[r²SCAN] Ta4Pd (#69): elastic constant (C44) = 27.9 GPa, elastic constant (C55) = 103 GPa, elastic constant (C66) = 71.7 GPa
[r²SCAN] Y6Sc2Al (#136): field gradient Vzz (Sc) = 1.49 ×10²¹ V/m², field gradient's asymmetry (Sc) = 0.77, quadrupole coupling size (Sc) = 7.93 MHz, highest NQR line (Sc) = 1.59 MHz, field gradient Vzz (Al) = -0.27 ×10²¹ V/m², field gradient's asymmetry (Al) = 0.62
[r²SCAN+rVV10] ThSe2I2 (#12): formation energy = -1.33 eV/atom
[r²SCAN] Lu2Au (#62): interband ε2 (0.5 eV) = 46, interband ε2 (0.75 eV) = 31, interband ε2 (1 eV) = 24, interband ε2 (1.25 eV) = 27, interband ε2 (1.5 eV) = 22, interband ε2 (2 eV) = 19